DFT results

With PBEsol on HSE06 geometries, we obtain for a Bi-for-Hf substitution (Bi_Hf) in monoclinic HfO2 (charge 0, spin 1/2, about C1 symmetry, nucleus: Hf with 7 O at 2.03 to 2.24 Å, 3.93 Å from the atom with the most spin) (remark: this charge is never the stable one; the isotropic part lacks core polarization) a ¹⁷⁷Hf isotropic hyperfine parameter a_iso of 4.32 MHz and a ¹⁷⁷Hf anisotropic hyperfine parameter b (A∥ = a + 2b) of 1.05 MHz.